Task: estimate the r²SCAN+rVV10 result for TlNbI6 (R3).
Answer: net spin moment 0.0 μB per atom

Q: What does r2SCAN give for Hg3In2 (I-43d)?
A: The net spin moment is 0.0 μB per atom.

Q: What does HSE06 give for Ca3 P14 Si8 (#14)?
A: The net spin moment is 0.0 μB per atom.

Q: What does r²SCAN+rVV10 give for VReN4H4 (Pmma)?
A: The net spin moment is 0.0 μB per atom.

Task: estimate the r²SCAN+rVV10 result for Ag2Sn2Te3 (P21/c).
Answer: net spin moment 0.0 μB per atom

Task: estimate the r2SCAN result for C1 Sc1 W1 (#216) (remark: the magnetic order is undecided).
Answer: net spin moment 0.1 μB per atom

Q: What does r²SCAN+rVV10 give for Bi5 Ge3 O30 Pd2 Sb5 (#5)?
A: The net spin moment is 0.0 μB per atom.

Q: What does r2SCAN give for As1 Ge1 Hf1 (#129)?
A: The net spin moment is 0.0 μB per atom.

Q: What does r²SCAN+rVV10 give for O6 Se2 Si1 (#205)?
A: The net spin moment is 0.0 μB per atom.

Task: estimate the r²SCAN+rVV10 result for ZnTaWN3 (R3m).
Answer: net spin moment 0.0 μB per atom

Task: estimate the rev-vdW-DF2 result for Ba1 Pt1 Sr1 Zn1 (#160).
Answer: net spin moment 0.0 μB per atom

Q: What does r²SCANh give for Ga2Al5P5S3 (Pmc21)?
A: The net spin moment is 0.0 μB per atom.

Task: estimate the r2SCAN result for C4 Mg1 Si4 (#166).
Answer: net spin moment 0.0 μB per atom

Task: estimate the r2SCAN result for Zn3SeS2 (Cc).
Answer: net spin moment 0.0 μB per atom

Q: What does HSE06 give for Cu2 S2 Se2 Sn1 Zn1 (#42)?
A: The net spin moment is 0.0 μB per atom.

Task: estimate the r2SCAN result for As2 Ba2 Hf1 La2 O8 Ru2 Sc2 (#139).
Answer: net spin moment 0.0 μB per atom

Task: estimate the r2SCAN result for S2 Si1 Zn2 (#8).
Answer: net spin moment 0.0 μB per atom

Task: estimate the r²SCAN+rVV10 result for Nb1 O5 V1 (#8).
Answer: net spin moment 0.0 μB per atom

Task: estimate the r2SCAN result for C1 N1 Ta2 (#160).
Answer: net spin moment 0.0 μB per atom

Q: What does HSEsol give for Br19 Li1 Rb4 Sn8 Te1 (#3)?
A: The net spin moment is 0.0 μB per atom.

Q: What does PBEsol give for Y2PaTc2 (C2/c)?
A: The net spin moment is 0.0 μB per atom.

Task: estimate the r²SCAN+rVV10 result for ordered AgTe0.5S0.5 (#36).
Answer: net spin moment 0.0 μB per atom

Task: estimate the r2SCAN result for Os1 W1 (#51).
Answer: net spin moment 0.0 μB per atom

Task: estimate the r²SCAN+rVV10 result for Bi1 Na2 Tl1 (#225).
Answer: net spin moment 0.0 μB per atom